formula & symmetry & theory & second-order elastic constant C11 [GPa] & second-order elastic constant C12 [GPa] & second-order elastic constant C13 [GPa] & second-order elastic constant C33 [GPa] & second-order elastic constant C44 [GPa] & second-order elastic constant C66 [GPa] \\
\hline
Sr2InO3F & P4/nmm, No. 129 & r²SCAN & 147 & 88.1 & 69.1 & 163 & 28.4 & 51.0 \\